Calculated properties

Formula & Space group & Case & Functional & Remark & Result \\
\hline
Ir atom inserted into amorphous La$_{2}$Hf$_{2}$O$_{7}$ & - & defect charge 0, ensemble average over cells & r²SCAN & a learned potential made the glass & Bader charge of Ir in the initial-state minimum before the hop -0.08 e; net magnetic moment (spin) before the hop 1 Bohr magnetons; minimum Ir–neighbour separation at the beginning of the migration path 1.98 Å; network deformation energy of the glass in the initial configuration of the diffusion hop 1.06 eV \\
adsorbate-free Ir (111) facet & - & surface Ir atom (bonded to H and 9 Ir; 0.1 Å above the adsorbate-free surface's top heavy atom) beside the adsorbed product of the step OH* → O* + H* (earlier: OH is adsorbed alone), adsorption density 0.98 nm⁻² & r2SCAN on r2SCAN+rVV10 geometries & the product may have lower forms & ground-state Bader charge of Ir -0.03 e; Bader atomic charge q(Ir) in the core-hole final state, hole charge counted -0.22 e \\
Ru & No. 194 & substitutional Ir impurity (IrRu) & r²SCAN & - & net Bader charge of iridium -0.43 e; local magnetic moment on Ir 0 Bohr magnetons; minimum Ir-Ru distance 2.65 Å \\